Calculated properties

HSE06 with spin-orbit coupling predicts that Mg2AsN3 [Cmc21] has a relative weight of the Rashba component in the HSE06 conduction-band-edge spin texture of 0.00 %.

DFT (PBEsol) gives the (20-21) surface of SrPd6Sn4 [P-6m2] a surface energy σ of 1.02 J m-2.

an optimally tuned hybrid with spin-orbit coupling predicts that orthorhombic Mg₃TeSe₂ [Cmc2₁, orthorhombic] has a calculated band-gap energy of 4.29 eV.

r2SCAN meta-GGA gives a gamma-P₃N₅(310) slab (remark: may be polar) a surface energy σ of 1.98 J m-2.

TASK gives CuPS3 [P42/mnm] a calculated difference between the minimum direct gap and the fundamental gap with the TASK functional of 0.09 eV.

r2SCAN+rVV10 predicts that monoclinic Sc₂SnTe₄ [C2/m, monoclinic] has a density of 5.45 g/cm³, a ΔE vs. competing phases of 31 meV atom⁻¹ and an E_coh of 4.21 eV per atom.

r2SCAN+rVV10 gives orthorhombic KCu₂VS₄ [Ama2, orthorhombic] a net magnetic moment μ of 0.00 μ_B/atom.

an independent-particle absorption spectrum (r2SCAN, shifted to HSE06's gap) gives Cs3AlO3 [P21/c] (gap: HSE06, wavelength: 589, thickness: 500) a calculated optical absorption edge minus bandgap of 0.46 eV, a refractive index n (λ = 589 nm) of 1.79 and a birefringence (λ = 589 nm) of 0.037.